First-principles data

DFT-HSE06 run on diamond cubic Si in Fd-3m, interstitial Y, charge +2, spin 1/2, about C3v symmetry, nucleus: Si with 4 Si at 2.31 to 2.54 Å and 1 Y at 2.55 Å, 2.55 Å from the atom with the most spin (remark: the isotropic part lacks core polarization) finished: principal ²⁹Si hyperfine value (smallest in size) = -98.4 MHz, principal ²⁹Si hyperfine value (middle in size) = -98.4 MHz, principal ²⁹Si hyperfine value (largest in size) = -111 MHz